First-principles data

low-density a-InGaZnO4 (ρ = 4.75 g/cm³), Ga atom (bonded to 4 O; 3.39 Å from the defect) at an O vacancy holding one H (charge -1; as H on metal; the missing O was bonded to 1 Ga and 2 Zn; nearest metals Ga at 1.8 Å, Zn at 2.3 Å, Zn at 2.7 Å, In at 3.1 Å and Ga at 3.8 Å)
functional: r2SCAN
remark: such values missed their lab check; a learned potential made the glass; metals trap two of the electrons, and in HSE06 such forms are almost never as stable as charge +1
quadrupole coupling C_Q of ⁷¹Ga: -24.9 MHz
field-gradient asymmetry η: 0.36

amorphous 2:1:1 indium-gallium-zinc oxide, Ga atom (bonded to 5 O; 3.84 Å from the defect) at an O vacancy (charge +2; the missing O was bonded to 4 In; nearest metals In at 2.1 Å, In at 2.5 Å, In at 2.6 Å, In at 2.7 Å and Zn at 3.6 Å)
functional: HSE06 on r2SCAN geometries
remark: such values missed their lab check; a learned potential made the glass
quadrupole coupling C_Q of ⁷¹Ga: -13.5 MHz